Computed values

crystal & space group & system & functional & remark & result \\
\hline
Ni2Al3 & P-3m1 & dissolved Rh, rich limits set by the pure elements or spontaneous vacancies, ignoring other compounds & optB86b-vdW on r2SCAN geometries & the same calculation in r2SCAN missed its lab check; this route is in doubt & Ni-rich equilibrium activation enthalpy of diffusion via V_Al, with its most stable site as the zero of energy 3.44 eV; activation energy for Al-vacancy-mediated diffusion at equilibrium under Al-rich conditions, referenced to the most stable site 7.04 eV \\
Al3Nb & I4/mmm, no. 139 & Ta solute, rich limits from the elemental reference phases or the onset of spontaneous vacancy formation, neglecting secondary compound phases & r2SCAN & this method missed its lab check; this route is in doubt & Nb-rich equilibrium activation enthalpy of diffusion via V_Al, with its most stable site as the zero of energy 3.05 eV; activation energy for Al-vacancy-mediated diffusion at equilibrium under Al-rich conditions, referenced to the most stable site 6.26 eV \\
Al2Au & Fm-3m, no. 225 & In solute, rich limits from the elemental reference phases or the onset of spontaneous vacancy formation, neglecting secondary compound phases & optB86b-vdW on r2SCAN geometries & the same calculation in r2SCAN missed its lab check & Au-rich equilibrium activation enthalpy of diffusion via V_Al, with its most stable site as the zero of energy 1.81 eV; activation energy for Al-vacancy-mediated diffusion at equilibrium under Al-rich conditions, referenced to the most stable site 2.47 eV \\
Al3Ti & I4/mmm, no. 139 & Bi solute, rich limits from the elemental reference phases or the onset of spontaneous vacancy formation, neglecting secondary compound phases & optB86b-vdW on r2SCAN geometries & the same calculation in r2SCAN missed its lab check; this route is in doubt & Ti-rich equilibrium activation enthalpy of diffusion via V_Al, with its most stable site as the zero of energy 2.31 eV; activation energy for Al-vacancy-mediated diffusion at equilibrium under Al-rich conditions, referenced to the most stable site 2.85 eV \\